{"compound": "CsInO2", "space_group": "I-42d, tetragonal", "method": "r2SCAN meta-GGA", "formation energy from the elements [eV per atom]": -1.68}